{"compound": "F-doped amorphous In-Ga-O (one F_O, In:Ga = 1:5)", "system": "O site with original O–Ga bond lengths of 1.89, 1.93, 2.06 and 2.28 Å, EF at the CBM, referenced to ½F2 and ½O2", "method": "HISS", "remark": "a learned potential made the glass; not checked against measurements; one site in one model; includes a lasting rearrangement of the glass", "formation energy (charge +1) [eV]": -0.91}
{"compound": "4H-silicon carbide", "system": "As–Sc defect pair (As_Si–Sc_Si), 4H polytype, charge +1, spin 1/2, on the hexagonal site of Si and the quasi-cubic site of Si, about Cs symmetry, nucleus: C with 4 Si at 1.87 to 1.90 Å, 2.79 Å from the atom with the most spin, mean of 2 alike", "method": "r2SCAN on HSE06 geometries", "net spin on the atom (in its Voronoi cell) [electrons]": 0.068}
{"compound": "fourth transition state in the aqueous cleavage of the Si-N bond of SiF3-NHSiH3 (a cluster model of silicon nitride) by F⁻", "system": "6 further explicit waters, etchant at 1 mol/L, associative path; at this point: 2 H transfers", "method": "B3LYP-D4/C-PCM", "Si-N distance (bond to the leaving group) [Å]": 1.968, "magnitude of the imaginary frequency [cm-1]": 758}
{"compound": "a 2-atom Sb cluster on bare NiAl(110)", "system": "unreacted with the surface", "method": "RPBE", "remark": "the same calculation in r2SCAN+rVV10 missed its lab check", "energy of the heaped or upright form less the flat-lying form [eV]": 2.38}
{"compound": "amorphous InGaZnO_x (In/Ga/Zn molar ratio 1/2/1)", "system": "O atom (bonded to 1 In, 1 Ga and 1 Zn; 3.23 Å from the defect) at interstitial H (charge +1; as a hydroxyl; nearest metals Ga at 2.4 Å, Ga at 2.8 Å, Ga at 2.8 Å, Zn at 2.8 Å and Ga at 2.9 Å)", "method": "HSE06 on r2SCAN geometries", "remark": "such values missed their lab check; a learned potential made the glass; includes a lasting rearrangement of the glass", "quadrupole coupling C_Q of ¹⁷O [MHz]": 5.65}
{"compound": "(100) surface of β-ZrF4", "system": "reaction Zr(dmae)3* + F* → Zr vacancy + ZrF(dmae)3(g) (dmae = 2-dimethylaminoethoxide) at a top Zr atom (originally bonded to 6 F), surface unit cell of 1.54 nm²", "method": "RPBE//r2SCAN+rVV10", "remark": "not checked against measurements; a state may be metastable", "desorption energy of the etch product [eV]": -0.91}
{"compound": "amorphous InGaZnO_x (In/Ga/Zn molar ratio 1/1/4)", "system": "Zn atom (bonded to 4 O; 3.57 Å from the defect) at an O vacancy holding one H (charge +1; as H on metal; the missing O was bonded to 1 In and 2 Zn; nearest metals Zn at 1.7 Å, Zn at 1.7 Å, Zn at 2.8 Å, In at 3.0 Å and In at 3.3 Å)", "method": "DFT (r2SCAN)", "remark": "such values missed their lab check; a learned potential made the glass; includes a lasting rearrangement of the glass", "quadrupole coupling C_Q of ⁶⁷Zn [MHz]": 26.0, "field-gradient asymmetry η": 0.15}
{"compound": "amorphous InGaZnO_x (In/Ga/Zn molar ratio 3/2/1)", "system": "O atom (bonded to 1 In and 2 Ga; 2.65 Å from the defect) at an O vacancy (charge 0; the missing O was bonded to 1 In, 1 Ga and 2 Zn; nearest metals In at 1.7 Å, Zn at 1.9 Å, Zn at 2.2 Å, Ga at 2.6 Å and In at 3.6 Å)", "method": "HSE06 on r2SCAN geometries", "remark": "such values missed their lab check; a learned potential made the glass; includes a lasting rearrangement of the glass; the sign means little, as η is near 1", "quadrupole coupling C_Q of ¹⁷O [MHz]": 4.98}
{"compound": "bare In0.5Ga0.5As(110)", "system": "C atom (bonded to 3 H and C; one of 2 alike) of intact adsorbed acetylacetone (enol), coverage 0.69 per nm²", "method": "r2SCAN ΔSCF on r2SCAN+rVV10 geometries", "remark": "its lab check passed, but had no case like this; the alloy is an ordered stand-in; less sure, as electrons probably drifted into a level that the hole pulls down", "core-level C 1s binding energy (from the vacuum level of the adsorbate-free surface, calibrated to one measured line) [eV]": 290.36}
{"compound": "O2(ads) → 2 O(ads) on Ru(0001) covered with 5.9 CH3 nm⁻²", "system": "1.02 nm² surface supercell", "method": "harmonic transition-state theory on RPBE//rev-vdW-DF2", "remark": "any barrier to entering the layer is left out", "log10 of the reaction probability per collision from the gas (300 °C, if the layer doesn't block it)": 0.0}
{"compound": "Ce-substituted α-Ga2O3 (R-3c, 1.56% Ce on the Ga site, 6.5×10²⁰ cm⁻³)", "system": "neutral dopants in a periodic supercell, undoped r2SCAN lattice parameters, without SOC", "method": "TASK on r2SCAN geometries", "remark": "not checked against measurements; dopant states pin the Fermi level, so the carrier count is an estimate", "Fermi level above the conduction band edge (undoped host with as many electrons in rigid bands) [eV]": 0.283, "density of states at the Fermi level (undoped host with as many electrons in rigid bands) [per eV per cm³]": 6.2e+20}
{"compound": "amorphous Al2O3 with 7.2 F per nm²", "system": "ligand transfer F* + B(CH3)3 → CH3* + BF(CH3)2, which hands CH3 to a top Al atom (originally bonded to 2 O and 2 F), 1.11 nm² cell", "method": "HSE06-D3(BJ)//r2SCAN+rVV10", "remark": "r2SCAN+rVV10 missed its lab check on barriers; a more strongly bound state lies off this path; one patch of a glass that a learned potential made; the surface is metastable, as it has a lower form", "overall barrier (largest rise from any state to a later one, desorption included) [eV]": 0.69}
{"compound": "baddeleyite-type hafnium oxide", "system": "Ba–C defect pair (Ba_Hf–C_O), charge +2, on the O site with 3 Hf at 2.04 to 2.14 Å, atom: C with 2 O at 1.30 to 1.33 Å and 2 Hf at 2.39 to 2.65 Å, part of the defect", "method": "r2SCAN ΔSCF", "remark": "such values missed their lab check; less sure, as charge may have moved towards the hole", "core-level C 1s binding-energy shift (relative to interstitial C at charge +4) [eV]": -3.35, "final-state (screening) part of the C 1s shift (relative to interstitial C at charge +4) [eV]": -0.59}
{"compound": "hydroxylated bixbyite Y2O3(111), with 3.1 bridging OH per nm²", "system": "etch step HBr(g) → Br (on 1 Y) + H (on 1 O) (HBr splitting its H-Br bond, starting over Y and O), surface unit cell of 1.94 nm²", "method": "r2SCAN+rVV10", "remark": "not checked against measurements", "reaction energy (from the separated reactants to the product) [eV]": -2.43}
{"compound": "amorphous InGaZnO_x (In/Ga/Zn molar ratio 5/1/6)", "system": "Zn atom (bonded to 4 O at 1.86 to 1.98 Å), undefected host, quenched structure no. 5", "method": "DFT (r2SCAN)", "remark": "such values missed their lab check; a learned potential made the glass", "quadrupole coupling C_Q of ⁶⁷Zn [MHz]": -13.6, "field-gradient asymmetry η": 0.50}
{"compound": "uncovered GaAs (110) crystal face", "system": "etch step *GaCl2 + HCl(g) → *GaCl2-Cl + H (on 1 As), where Cl is shared with Ga (HCl splitting its H-Cl bond; once the site has reacted with 2 HCl), 1.35 nm² supercell", "method": "transition-state theory on rev-vdW-DF2//r2SCAN+rVV10", "remark": "not checked against measurements; the molecule first splits at other atoms", "log10 of the rate of crossing the barrier in s⁻¹ (from the gas at 1 Torr, per free site, 25 °C)": 3.5, "log10 of the rate of crossing the barrier in s⁻¹ (from the gas at 1 Torr, per free site, 250 °C)": 3.0, "log10 of the rate of crossing the barrier in s⁻¹ (from the gas at 1 Torr, per free site, 600 °C)": 3.0, "log10 of the rate constant of crossing the barrier in s⁻¹ (from an intermediate, 25 °C)": -2.6, "log10 of the rate constant of crossing the barrier in s⁻¹ (from an intermediate, 250 °C)": 4.1, "log10 of the rate constant of crossing the barrier in s⁻¹ (from an intermediate, 600 °C)": 7.6}
{"compound": "GeO2 with an amorphous structure", "system": "one N2 molecule, static structure, most stable location in one simulation box, center-to-nearest-atom distance in undisturbed glass: 2.77 Å, shortest contact: N···O 2.85 Å", "method": "r2SCAN+rVV10", "remark": "a learned potential made the glass", "harmonic wavenumber of the guest with the glass held still (highest mode) [cm-1]": 2500, "harmonic wavenumber of the guest with the glass held still (2nd highest mode) [cm-1]": 140, "harmonic wavenumber of the guest with the glass held still (3rd highest mode) [cm-1]": 130, "harmonic wavenumber of the guest with the glass held still (4th highest mode) [cm-1]": 120, "harmonic wavenumber of the guest with the glass held still (5th highest mode) [cm-1]": 90, "harmonic wavenumber of the guest with the glass held still (6th highest mode) [cm-1]": 80}
{"compound": "monoclinic gallium oxide", "system": "Ca–Ga defect pair (Ca_Ga–Ga_i), +2 charge state, on two gallium sites, the first with 4 oxygen neighbors at 1.84–1.87 Å, the second with 6 at 1.94–2.07 Å", "method": "DFT (r2SCAN)", "remark": "such values missed their lab check", "initial-state O 1s binding-energy shift from the perfect crystal (one atom 3.4 Å from the defect's centre) [eV]": 1.17, "initial-state O 1s binding-energy shift from the perfect crystal (one atom 4.1 Å from the defect's centre) [eV]": 0.83, "initial-state O 1s binding-energy shift from the perfect crystal (one atom 4.4 Å from the defect's centre) [eV]": -0.53}
{"compound": "orthorhombic Hf0.5Zr0.5O2(100) on amorphous SiO2", "system": "Si atom (bonded to 3 O at 1.63 to 1.65 Å and 1 Si at 2.39 Å; 1.4 Å from the defect's centre; 4.1 Å into the amorphous SiO2 from the interface) at an O vacancy (charge 0; 3.0 Å into the amorphous SiO2 from the interface) in a stack", "method": "HSE06 ΔSCF", "remark": "atoms' shifts narrowly missed their lab check; one small model of the interface; the alloy is an ordered stand-in; the frozen core made Si's shifts 12% too large in test molecules", "core-level Si 2p binding-energy shift (relative to the same atom without the defect) [eV]": -0.64}
{"compound": "cubic SrTiO3 (Pm-3m) with Ge on 6.25% of the Ti sites (1.0×10²¹ cm⁻³)", "system": "periodic array of neutral dopants, at the undoped r2SCAN lattice, no spin-orbit coupling", "method": "LAK on r2SCAN geometries", "remark": "not checked against measurements", "shift of the valence band edge on doping (aligned at the host's cores) [eV]": 0.015, "spectral weight kept by the valence band edge [%]": 100, "share of the valence band edge on Ge [%]": 0.0, "shift of the conduction band edge on doping (aligned at the host's cores) [eV]": 0.042, "spectral weight kept by the conduction band edge [%]": 83, "share of the conduction band edge on Ge [%]": 0.0}
{"compound": "gaseous W(CO)4(PMe3)", "system": "name: tetracarbonyl(trimethylphosphine)tungsten", "method": "binary-encounter-Bethe (BEB) theory on Hartree-Fock orbitals with an ωB97M-V threshold", "remark": "not checked against measurements", "peak total electron-impact ionization cross section [Å²]": 28.2, "electron energy at the peak of the ionization cross section [eV]": 79}
{"compound": "a-Ta2O5 (4.7 OH/nm²)", "system": "Ti atom (in Cl3Ti; bonded to 3 Cl, and to 3 O of the surface) of the adsorbed product of the step O-H* + TiCl4 → O-TiCl3* + HCl, adsorbed at a surface density of 0.79 × 10¹⁴ per cm²", "method": "r2SCAN on r2SCAN+rVV10 geometries", "remark": "one small patch, and a learned potential made the glass; the surface is metastable, as it has a lower form; the product may have lower forms; less sure, as electrons probably drifted into a level that the hole pulls down", "Bader charge of Ti (with the core hole, counting its charge) [e]": 1.91, "adsorbate's gain of Bader electrons with the core hole (which overstates the charge transfer)": 0.55}
{"compound": "the reaction AlCl3* → AlCl2* + Cl* on Al/Sc-terminated Al3Sc(111) precovered with 5.2 I per nm²", "system": "1.16 nm² cell", "method": "optB88-vdW//rev-vdW-DF2", "remark": "the same calculation in rev-vdW-DF2 missed its lab check on clean surfaces' barriers; the saddle has no imaginary mode on a rigid slab; the layer rearranges into a higher form than its reference, and a lower one may exist; any barrier to entering the layer is left out", "energy of the transition state relative to the gas-phase reactant [eV]": -0.68}
{"compound": "gaseous TaCl4F", "method": "ωB97X-D3(BJ)", "dipole moment [D]": 0.07}